Formula; Symmetry; System; Theory; Remark; CQ(¹¹⁵In) [MHz]; Spin density integrated over the atom's Voronoi cell [electrons]
bixbyite In2O3; Ia-3; Te on O's site, charge +1, spin 1/2, about C1 symmetry, nucleus: In with 6 O at 2.16 to 2.21 Å, 5.2 Å from the atom with the most spin; PBEsol on HSE06 geometries; this charge is never the stable one; 144; 0.005